Relaxed structures from a DFT study of interstitial Mg at the perfect screw dislocation in BN (F-43m)

They can include metastable forms and reference structures, such as a clean host or a free molecule. Learned potentials proposed many of the starting structures, and made any amorphous part.

The defect in the dipole's cell (B288MgN288, charge +1, net moment 1 μB), relaxed in r2SCAN:
577
Lattice="13.5706 -12.5353 1.2763 13.1723 12.5353 -1.2763 0 0 10.2107" pbc="T T T"
N 7.905 5.956 -0.554
N 16.784 6.038 -0.367
B 9.391 6.476 -0.434
B 18.265 6.564 -0.443
N 9.397 8.03 -0.39
N 10.881 3.884 -0.344
N 15.316 3.941 -0.29
B 12.354 4.423 -0.307
B 16.783 4.485 -0.348
N 12.349 5.987 -0.321
B 13.821 6.528 -0.303
N 13.814 8.091 -0.27
B 10.868 8.573 -0.295
B 15.283 8.63 -0.271
N 13.871 1.833 -0.179
B 15.323 2.381 -0.221
N 10.865 10.138 -0.199
N 15.263 10.195 -0.188
B 12.314 10.685 -0.138
B 9.504 0.192 -0.002
B 25.096 0.236 0.037
B 2.739 0.289 0.032
N 8.15 -0.388 0.23
B 7.047 0.384 0.249
N 2.706 1.855 0.174
B 4.159 2.397 0.258
N 4.162 3.95 0.347
B 8.082 -1.859 0.468
N 7.132 1.857 0.52
B 22.042 2.352 0.468
N 22.023 3.906 0.499
B 5.642 4.463 0.473
B 20.019 -4.013 0.638
N 20.531 1.892 0.729
B 7.159 6.475 0.675
B 6.576 -3.895 0.759
N 20.159 -2.569 0.846
N 6.572 -2.335 0.809
B 8.655 2.318 0.806
N 8.648 3.876 0.787
B 19.01 4.486 0.795
N 19.015 6.032 0.779
N 5.089 -4.415 0.859
N 17.533 3.96 0.906
B 10.135 4.399 0.885
N 10.131 5.96 0.879
B 11.608 6.497 0.945
B 16.038 6.555 0.936
B 21.567 -1.988 1.036
B 17.527 2.411 0.984
N 13.101 3.911 0.993
B 14.568 4.454 0.982
N 14.565 6.016 0.965
N 11.604 8.06 0.984
N 16.032 8.115 0.967
B 13.071 8.603 1.026
B 3.549 -1.801 1.09
N 21.518 -0.401 1.133
B 20.459 0.471 1.119
N 11.658 1.8 1.068
N 16.079 1.859 1.066
B 13.114 2.345 1.063
N 13.056 10.169 1.111
B 14.51 10.712 1.137
N 19.088 -0.146 1.176
B 11.711 0.227 1.246
B 16.109 0.293 1.199
N 10.286 -0.319 1.325
N 14.672 -0.253 1.256
N 25.846 -0.282 1.271
N 3.494 -0.231 1.261
B 22.897 0.197 1.31
B 0.546 0.263 1.308
B 4.919 0.324 1.34
N 13.259 -2.366 1.44
B 14.718 -1.821 1.392
N 11.862 -10.728 1.481
B 13.324 -10.187 1.478
B 13.271 -3.93 1.531
N 17.739 -2.348 1.53
B 10.295 -1.877 1.508
N 4.906 1.878 1.533
N 13.305 -8.622 1.553
B 14.775 -8.086 1.559
N 14.77 -6.522 1.582
B 11.807 -6.026 1.622
B 16.244 -5.992 1.608
N 11.802 -4.469 1.59
N 16.241 -4.427 1.577
B 17.72 -3.92 1.625
N 22.804 1.783 1.601
B 10.337 -8.111 1.68
N 10.327 -6.556 1.698
N 8.836 -2.419 1.687
B 6.368 2.403 1.721
N 19.222 -6.527 1.782
B 8.83 -3.948 1.761
B 19.234 -2.024 1.757
N 6.393 3.934 1.802
B 7.333 -5.994 1.937
N 7.332 -4.442 1.947
B 21.263 4.45 1.861
N 20.747 -4.541 1.99
N 19.761 3.957 2.022
B 7.897 4.413 1.988
N 7.901 5.959 2.006
B 19.731 2.435 2.095
B 9.39 6.475 2.125
B 18.264 6.564 2.108
B 22.235 -4.007 2.151
B 4.336 -3.89 2.198
N 9.427 1.773 2.228
N 10.881 3.882 2.21
B 12.354 4.421 2.246
B 16.782 4.483 2.202
N 12.35 5.986 2.233
N 16.784 6.037 2.183
B 13.821 6.527 2.249
N 9.391 8.029 2.169
N 22.274 -2.451 2.269
N 4.316 -2.322 2.283
B 5.784 -1.791 2.25
N 18.275 1.889 2.252
B 10.895 2.313 2.278
B 15.321 2.377 2.328
N 15.315 3.94 2.258
N 13.815 8.09 2.283
B 10.864 8.572 2.263
B 15.284 8.63 2.282
B 23.707 -1.884 2.382
B 18.284 0.322 2.416
N 13.868 1.83 2.37
N 10.858 10.137 2.361
N 15.264 10.195 2.365
B 12.31 10.685 2.421
N 1.296 -0.255 2.544
N 23.661 -0.316 2.532
N 5.693 -0.205 2.54
N 16.865 -0.232 2.505
B 9.503 0.191 2.55
B 13.905 0.262 2.499
N 12.468 -0.286 2.555
B 25.092 0.234 2.592
B 2.739 0.289 2.586
N 14.074 -10.705 2.715
B 15.53 -10.164 2.749
N 15.465 -2.341 2.711
B 12.495 -1.852 2.693
B 16.922 -1.807 2.695
N 2.707 1.855 2.728
B 11.104 -10.209 2.828
N 15.518 -8.601 2.828
N 14.016 -4.446 2.821
B 15.483 -3.911 2.81
N 11.044 -2.397 2.783
N 8.149 -0.389 2.782
B 7.046 0.384 2.802
B 4.16 2.398 2.812
N 11.082 -8.642 2.901
B 12.558 -8.108 2.86
B 16.988 -8.067 2.885
N 12.55 -6.546 2.879
N 16.987 -6.509 2.914
B 14.023 -6.01 2.854
B 11.051 -3.952 2.875
N 4.162 3.952 2.901
B 9.579 -6.028 3.019
B 18.47 -5.997 3.002
N 9.577 -4.482 2.994
N 18.47 -4.438 2.986
B 8.081 -1.86 3.02
B 22.027 2.339 3.023
B 5.643 4.467 3.027
N 8.087 -6.536 3.144
N 19.957 -2.379 3.149
N 7.132 1.858 3.073
N 22.014 3.898 3.052
B 19.972 -3.964 3.16
B 7.142 6.512 3.212
B 6.576 -3.895 3.31
N 20.502 1.865 3.28
N 8.648 3.879 3.34
B 19.005 4.493 3.347
N 19.013 6.037 3.333
N 5.088 -4.415 3.411
N 6.572 -2.336 3.361
B 8.655 2.318 3.359
B 10.136 4.4 3.438
N 10.131 5.961 3.431
B 21.473 -1.875 3.472
B 17.515 2.42 3.528
N 13.101 3.91 3.545
N 17.526 3.968 3.456
B 14.568 4.454 3.533
N 14.565 6.015 3.517
B 11.609 6.497 3.497
B 16.038 6.555 3.488
N 11.604 8.06 3.536
N 16.033 8.116 3.519
B 3.55 -1.801 3.642
B 20.411 0.387 3.566
N 11.657 1.799 3.62
N 16.066 1.864 3.614
B 13.113 2.344 3.614
B 13.072 8.603 3.578
N 21.514 -0.389 3.661
B 16.087 0.296 3.743
N 13.057 10.169 3.663
B 14.511 10.712 3.689
N 14.651 -0.253 3.802
N 25.841 -0.283 3.827
N 3.494 -0.23 3.814
N 19.045 -0.197 3.766
B 11.709 0.226 3.796
B 14.681 -1.824 3.937
N 10.285 -0.319 3.877
B 22.872 0.202 3.864
B 0.543 0.262 3.863
B 4.92 0.325 3.893
N 11.861 -10.73 4.035
B 13.322 -10.188 4.032
N 13.237 -2.369 3.987
N 13.304 -8.624 4.107
B 14.773 -8.087 4.112
N 14.766 -6.524 4.135
N 11.795 -4.472 4.142
N 16.229 -4.425 4.13
B 13.259 -3.933 4.081
N 17.665 -2.322 4.068
B 10.292 -1.878 4.059
N 4.906 1.88 4.086
B 10.332 -8.116 4.232
B 11.802 -6.03 4.175
B 16.239 -5.992 4.162
B 17.701 -3.903 4.178
N 8.835 -2.419 4.239
B 19.116 -1.786 4.161
N 22.793 1.786 4.157
N 10.323 -6.56 4.25
N 19.219 -6.517 4.334
B 8.829 -3.948 4.313
B 6.369 2.405 4.273
N 6.394 3.94 4.352
B 21.258 4.45 4.412
B 7.332 -5.992 4.489
N 20.707 -4.458 4.509
N 7.332 -4.441 4.499
B 7.894 4.425 4.532
N 7.894 5.983 4.543
B 19.724 2.43 4.628
N 19.758 3.958 4.568
B 22.205 -3.965 4.683
N 16.783 6.041 4.735
B 9.386 6.489 4.667
B 18.264 6.568 4.66
N 9.384 8.044 4.704
B 4.337 -3.889 4.751
N 22.192 -2.42 4.775
N 4.317 -2.322 4.835
B 5.785 -1.791 4.803
N 9.427 1.773 4.78
N 18.256 1.911 4.789
B 10.896 2.313 4.831
N 10.882 3.883 4.762
N 15.312 3.943 4.81
B 12.355 4.421 4.798
B 16.779 4.489 4.751
N 12.351 5.986 4.785
B 13.822 6.527 4.801
N 13.816 8.09 4.835
B 10.86 8.578 4.806
B 15.285 8.63 4.834
B 23.666 -1.875 4.919
B 18.24 0.368 4.945
N 13.864 1.832 4.922
B 15.315 2.382 4.877
N 10.85 10.141 4.897
N 15.265 10.195 4.917
N 16.819 -0.212 5.045
B 13.895 0.264 5.049
B 12.307 10.686 4.964
N 1.296 -0.255 5.096
N 12.461 -0.286 5.107
N 23.641 -0.311 5.088
N 5.694 -0.205 5.092
B 9.503 0.191 5.102
B 25.082 0.234 5.145
B 2.74 0.29 5.138
N 15.411 -2.339 5.247
B 12.484 -1.853 5.245
B 16.84 -1.797 5.216
N 14.073 -10.705 5.269
B 15.53 -10.164 5.302
N 11.039 -2.398 5.336
N 8.15 -0.388 5.336
N 2.707 1.856 5.28
B 11.098 -10.21 5.381
N 15.518 -8.6 5.381
B 12.556 -8.109 5.412
B 16.988 -8.065 5.438
N 12.546 -6.548 5.432
B 14.018 -6.012 5.407
N 14.005 -4.449 5.374
B 11.048 -3.953 5.428
B 15.462 -3.91 5.358
B 7.047 0.385 5.354
B 4.16 2.399 5.364
N 11.079 -8.643 5.454
N 16.985 -6.505 5.466
N 9.575 -4.483 5.546
N 18.455 -4.418 5.531
N 4.163 3.955 5.453
B 9.577 -6.029 5.571
B 18.466 -5.986 5.553
B 8.082 -1.859 5.573
N 7.132 1.859 5.624
B 22.023 2.345 5.569
N 22.013 3.903 5.604
B 5.644 4.471 5.578
N 8.085 -6.535 5.696
B 19.933 -3.897 5.699
N 19.907 -2.324 5.682
N 20.49 1.884 5.821
B 7.143 6.523 5.754
B 6.576 -3.894 5.863
N 6.573 -2.335 5.914
B 8.654 2.321 5.908
N 8.647 3.883 5.886
B 19.006 4.498 5.895
N 19.013 6.04 5.884
N 5.088 -4.412 5.964
B 21.413 -1.855 6.002
N 17.524 3.978 6.007
B 10.135 4.404 5.987
N 10.13 5.966 5.978
B 11.607 6.5 6.046
B 16.038 6.556 6.041
B 20.376 0.413 6.067
B 17.509 2.438 6.072
N 13.101 3.911 6.098
B 14.568 4.455 6.086
N 14.565 6.016 6.07
N 11.603 8.063 6.083
N 16.033 8.116 6.072
B 13.071 8.604 6.128
B 3.55 -1.801 6.195
N 21.474 -0.367 6.217
N 18.971 -0.122 6.232
N 11.658 1.8 6.174
N 16.06 1.874 6.166
B 13.113 2.346 6.167
N 13.055 10.169 6.211
B 14.51 10.713 6.24
B 16.068 0.31 6.287
N 10.286 -0.319 6.431
N 25.84 -0.281 6.376
N 3.495 -0.23 6.366
N 14.64 -0.249 6.356
B 11.709 0.227 6.351
B 22.86 0.21 6.418
B 0.543 0.263 6.413
B 4.921 0.325 6.445
N 13.227 -2.368 6.543
N 17.546 -2.308 6.529
B 14.659 -1.82 6.487
B 18.913 -1.652 6.538
N 11.856 -10.73 6.587
B 13.32 -10.189 6.584
B 13.255 -3.934 6.636
B 10.293 -1.877 6.614
N 4.907 1.88 6.638
N 13.303 -8.624 6.659
B 14.773 -8.087 6.665
N 14.765 -6.524 6.688
B 11.801 -6.03 6.728
B 16.236 -5.99 6.714
N 11.794 -4.472 6.696
N 16.22 -4.424 6.682
B 17.681 -3.889 6.706
N 22.791 1.792 6.707
B 10.331 -8.115 6.784
N 10.323 -6.559 6.803
N 8.836 -2.418 6.793
B 6.369 2.405 6.825
N 19.22 -6.51 6.881
B 8.83 -3.947 6.866
N 6.394 3.939 6.902
B 7.333 -5.99 7.041
B 21.263 4.456 6.963
N 20.718 -4.45 7.056
N 7.333 -4.44 7.052
N 19.76 3.969 7.118
B 7.895 4.423 7.08
N 7.9 5.973 7.091
B 22.213 -3.966 7.22
B 19.732 2.451 7.161
B 9.388 6.487 7.216
B 18.265 6.567 7.215
B 4.337 -3.889 7.304
N 22.223 -2.422 7.303
N 9.428 1.774 7.332
N 18.256 1.935 7.336
N 10.882 3.884 7.313
B 16.781 4.49 7.307
N 12.349 5.987 7.336
N 16.784 6.041 7.291
N 9.392 8.043 7.255
N 4.317 -2.322 7.388
B 5.785 -1.79 7.356
B 10.895 2.314 7.383
B 15.318 2.385 7.433
N 15.314 3.944 7.367
B 12.354 4.423 7.35
B 13.821 6.528 7.354
N 13.815 8.091 7.387
B 10.864 8.578 7.356
B 15.284 8.63 7.387
N 10.857 10.142 7.447
B 23.684 -1.873 7.455
B 18.225 0.416 7.454
N 13.868 1.834 7.479
N 15.264 10.195 7.469
B 12.31 10.686 7.515
N 1.296 -0.255 7.647
N 23.648 -0.306 7.634
N 5.694 -0.205 7.645
N 16.817 -0.196 7.59
B 13.899 0.267 7.606
B 16.804 -1.787 7.741
N 12.466 -0.284 7.666
B 9.504 0.192 7.656
B 25.087 0.237 7.693
B 2.74 0.289 7.69
N 14.073 -10.705 7.82
N 15.401 -2.334 7.803
B 12.49 -1.85 7.805
N 2.707 1.856 7.832
B 11.099 -10.207 7.93
B 15.531 -10.163 7.854
N 15.519 -8.598 7.933
N 14.007 -4.447 7.928
B 15.465 -3.909 7.915
N 11.044 -2.397 7.894
N 8.151 -0.387 7.889
B 7.047 0.385 7.906
B 4.16 2.398 7.916
N 11.08 -8.641 8.006
B 12.557 -8.107 7.964
B 16.99 -8.063 7.99
N 12.548 -6.546 7.985
N 16.99 -6.501 8.017
B 14.02 -6.01 7.961
B 11.051 -3.952 7.984
N 4.163 3.953 8.005
B 9.579 -6.026 8.124
B 18.474 -5.981 8.102
N 9.577 -4.481 8.1
N 18.48 -4.41 8.079
B 8.083 -1.859 8.127
B 22.043 2.355 8.111
B 5.644 4.467 8.13
N 8.088 -6.532 8.249
N 7.132 1.859 8.176
N 22.021 3.908 8.155
B 19.997 -3.951 8.305
N 20.521 1.894 8.342
B 7.16 6.488 8.317
B 6.577 -3.894 8.417
B 18.917 -1.696 8.376
N 8.648 3.88 8.44
N 19.016 6.036 8.439
N 5.089 -4.413 8.517
N 20.117 -2.457 8.473
N 6.573 -2.335 8.467
B 21.542 -1.921 8.55
B 20.455 0.441 8.462
B 8.654 2.321 8.461
B 10.135 4.402 8.539
B 19.011 4.492 8.451
N 10.131 5.964 8.531
B 17.52 2.433 8.631
N 17.53 3.973 8.567
B 14.568 4.455 8.641
N 14.565 6.016 8.624
B 11.607 6.499 8.6
B 16.038 6.555 8.596
N 11.603 8.063 8.637
N 16.032 8.115 8.625
B 3.55 -1.801 8.747
N 19.032 -0.128 8.686
N 11.659 1.801 8.728
N 16.073 1.871 8.726
B 13.114 2.346 8.722
N 13.101 3.912 8.652
B 13.071 8.604 8.681
N 21.52 -0.376 8.762
B 16.09 0.31 8.844
N 13.056 10.169 8.764
B 14.51 10.712 8.793
N 25.843 -0.281 8.926
N 3.494 -0.231 8.919
N 14.661 -0.248 8.92
B 11.711 0.228 8.906
N 17.651 -2.293 9.031
N 10.287 -0.318 8.985
B 22.893 0.213 8.976
B 0.545 0.263 8.965
B 4.92 0.324 8.998
N 11.859 -10.727 9.138
B 13.322 -10.187 9.136
N 13.247 -2.365 9.107
B 14.691 -1.817 9.054
N 13.305 -8.622 9.211
B 14.775 -8.084 9.217
N 14.77 -6.519 9.24
N 11.8 -4.469 9.25
N 16.241 -4.415 9.231
B 13.266 -3.93 9.193
B 10.296 -1.877 9.168
N 4.906 1.878 9.19
B 10.336 -8.11 9.337
B 11.805 -6.027 9.281
B 16.245 -5.985 9.265
B 17.718 -3.882 9.252
N 8.837 -2.418 9.346
N 22.799 1.791 9.257
N 10.327 -6.555 9.356
N 19.224 -6.519 9.434
B 8.831 -3.947 9.42
B 6.368 2.403 9.378
N 6.394 3.934 9.457
B 21.267 4.45 9.517
B 7.334 -5.991 9.595
N 20.753 -4.521 9.628
N 7.333 -4.44 9.605
B 7.898 4.413 9.64
B 19.748 2.42 9.737
N 19.768 3.949 9.673
B 22.234 -3.989 9.79
B 4.336 -3.89 9.857
N 22.264 -2.434 9.897
N 4.316 -2.322 9.941
B 5.784 -1.791 9.909
N 9.427 1.774 9.886
N 18.287 1.896 9.893
B 10.895 2.314 9.936
B 23.702 -1.88 10.024
Mg 20.13 -1.116 9.972
B 18.272 0.372 10.054
N 1.297 -0.255 10.2
N 12.472 -0.284 10.218
N 23.661 -0.31 10.19
N 5.694 -0.206 10.198
N 16.881 -0.216 10.158
B 13.908 0.265 10.163
B 16.963 -1.779 10.305
N 14.074 -10.704 10.372
B 15.531 -10.163 10.406
N 11.047 -2.396 10.446
N 15.494 -2.332 10.367
B 12.498 -1.85 10.359
B 11.104 -10.205 10.484
N 15.519 -8.599 10.485
B 12.56 -8.105 10.517
B 16.99 -8.065 10.542
N 12.552 -6.543 10.537
B 14.027 -6.006 10.513
N 14.023 -4.441 10.48
B 11.053 -3.951 10.536
B 15.496 -3.904 10.469
N 11.083 -8.639 10.558
N 16.99 -6.506 10.569
N 18.486 -4.427 10.637
B 9.58 -6.026 10.677
B 18.474 -5.99 10.653
N 9.578 -4.481 10.653
N 8.088 -6.535 10.802
